Computed values

Task: estimate the SevenNet-l3i5 (machine-learned potential) result for tetragonal Ti4CoCu3 (I4mm) (remark: without LO-TO splitting).
Answer: highest Γ-point phonon frequency 264 cm^-1

Q: What does DFT-PBEsol give for ZrMnPt2 (Pmmm) (-0.5% biaxial strain in the (001) plane) (remark: not the ground state)?
A: The V/N is 15.3 A^3/atom.